Calculations on In2GaAl3P6 (space group P3m1) (on the lattice of In2GaAl3As6) with GGA-PBE yield a single-crystal elastic constant C33 of 105.7 GPa, a single-crystal elastic constant C44 of 31.82 GPa, a ν (Hill average) of 0.155, a longitudinal wave velocity of the polycrystalline aggregate of 5.397 km/s, a transverse sound velocity v_t of the polycrystalline aggregate of 3.448 km/s and a Debye characteristic temperature from elastic data of 383.5 K.

Calculations on Ba8As4OH2 (space group I4/mmm) (on the lattice of Ba8Sb4OH2) with GGA-PBEsol yield a single-crystal elastic constant C33 of 46.29 GPa, a single-crystal elastic constant C44 of 10.55 GPa and a ν (Hill average) of 0.317.

Calculations on Sc2LaAlO6 (space group R3) with r2SCAN meta-GGA yield a single-crystal elastic constant C33 of 255.8 GPa, a single-crystal elastic constant C44 of 61.31 GPa, a ν (Hill average) of 0.314, a longitudinal wave velocity of the polycrystalline aggregate of 7.385 km/s, a transverse sound velocity v_t of the polycrystalline aggregate of 3.845 km/s and a Debye characteristic temperature from elastic data of 559.7 K.

Calculations on HfSi2 (space group P6422) with GGA-PBE yield a single-crystal elastic constant C33 of 367.9 GPa and a single-crystal elastic constant C44 of 80.60 GPa.

In the lab, BN (cubic, F-43m) shows a Poisson's ratio of 0.12. Calculations on BN (space group P-6m2) with DFT-LDA yield a single-crystal elastic constant C33 of 30.39 GPa, a single-crystal elastic constant C44 of 6.26 GPa and a ν (Hill average) of 0.222.

Calculations on Si7C3 (space group R3m) with GFN1-xTB (tight binding) (remark: doubtful: it relaxed to a cell whose proportions differ from the given one's by over 8%) yield a single-crystal elastic constant C33 of 301.6 GPa, a single-crystal elastic constant C44 of 59.09 GPa, a ν (Hill average) of 0.269, a theoretical Vickers hardness (H_v, empirical model) of 10.66 GPa, a longitudinal wave velocity of the polycrystalline aggregate of 9.351 km/s and a transverse sound velocity v_t of the polycrystalline aggregate of 5.256 km/s.

Calculations on Pb3SeTe2 (space group P-3m1) with GGA-PBEsol yield a single-crystal elastic constant C33 of 67.62 GPa, a single-crystal elastic constant C44 of 46.09 GPa, a ν (Hill average) of 0.254, a longitudinal wave velocity of the polycrystalline aggregate of 3.191 km/s, a transverse sound velocity v_t of the polycrystalline aggregate of 1.831 km/s and a Debye characteristic temperature from elastic data of 191.4 K.

Calculations on Nb2TiN3 (space group I4/mmm) with GGA-PBEsol yield a single-crystal elastic constant C33 of 725.9 GPa, a single-crystal elastic constant C44 of 112.6 GPa, an intraband plasma frequency ω_p (isotropic average) of 8.959 eV, a bare in-plane plasma frequency ω_p,ab of 9.543 eV, an ω_p ∥ c of 7.659 eV and a direction-averaged resistivity scaling figure of merit (ρ_0λ) of 5.169 10⁻¹⁶ Ω m².